Calculated properties

Task: estimate the DFT-PBE result for La4Al3FeO12 [Im-3m, no. 229] (-1.2% equibiaxial strain in (001)).
Answer: computed VBM–CBM gap 0.2 eV

Q: What does DFT-PBE give for Ni2InSb [P2_1, no. 4]?
A: The electronic DOS in a window of about ±0.2 eV centered on the Fermi energy is 0.474 states/eV per atom.

Task: estimate the DFT-PBEsol result for antifluorite Mg2Sn [Fm-3m, no. 225].
Answer: min. optical phonon freq. at Γ (imag. as negative) 190.4 cm^-1

Q: What does GLLB-SC give for MoWO6 [P4mm, no. 99] (remark: doubtful)?
A: The mh* (harmonic average over directions) is 1.867 m0.

Task: estimate the DFT-PBEsol result for SrCaHfZrO6 [F-43m, no. 216] (under an applied pressure of 3 GPa) (remark: doubtful).
Answer: mh* (harmonic average over directions) 1.219 m0

Task: estimate the DFT-PBE result for Sc4YAlN6 [C2, no. 5].
Answer: mh* (harmonic average over directions) 0.388 m0, Voigt–Reuss–Hill shear modulus 135.2 GPa and polycrystalline Young's modulus (Hill) 328.3 GPa

Task: estimate the DFT-PBEsol result for Cu2Ga2S3Se [C2].
Answer: mh* (harmonic average over directions) 0.261 m0

Q: What does DFT-PBE give for CaMgF4 [Cmcm]?
A: The energy relative to the Pmn21 phase is -38.28 meV atom⁻¹.

Task: estimate the DFT (r2SCAN) result for Ta3NbN4O4 [Cm, no. 8] (-1% equibiaxial strain in (100)).
Answer: volume per atom 13 Å^3/atom

Q: What does DFT (LDA) give for WMoP2Cl2 [P-6m2, no. 187]?
A: The electronic DOS in a window of about ±0.2 eV centered on the Fermi energy is 0.684 states/eV per atom.

Task: estimate the DFT (r2SCAN) result for Mn2GaAl [Pmmm] (spins ferromagnetic).
Answer: electronic DOS in a window of about ±0.4 eV centered on the Fermi energy 0.511 states/eV per atom, near-EF spin polarization -32.79 % and largest single-site spin moment (m_max) 2.820 μB

Q: What does revPBE give for Y3BiO4Se2 [Amm2, no. 38] (-0.5% equibiaxial strain in (010))?
A: The mh* (harmonic average over directions) is 0.629 m0.

Task: estimate the DFT (r2SCAN) result for PtCuAl [P3m1] (remark: doubtful: it includes the strain energy of another functional's geometry).
Answer: formation energy per atom -0.4 eV per atom

Q: What does PET-OMAD-S (machine-learned potential) give for HfSnO4 [Cmmm] (+3% biaxial strain in the (001) plane)?
A: The ΔE vs. the undeformed cell is 21.23 meV atom⁻¹ and the average of the two in-plane principal stresses (tension taken as positive) is 8.789 GPa.

Task: estimate the PET-OMat-S+D3(BJ) (machine-learned potential) result for Mo3WS8 [Imm2, no. 44] (uniaxially strained by +1.5% along [100]).
Answer: volume per atom 18 Å^3/atom

Q: What does PET-OMat-S (machine-learned potential) give for a sheet of ScGe2SbSe5 (-1.5% biaxial strain in its plane)?
A: The ΔE vs. the undeformed cell is 2.940 meV atom⁻¹ and the average in-plane stress (tensile positive) is -2.089 N/m.